[DD-PBE0 on HSE06 geometries] zinc-blende GaAs in F-43m, As on Ga's site next to Sn on Ga's site, charge 0, spin 1/2, about Cs symmetry: total spin population on the As atoms = 0.80 electrons, total spin population on the Ga atoms = 0.19 electrons, total spin population on the Sn atoms = 0.01 electrons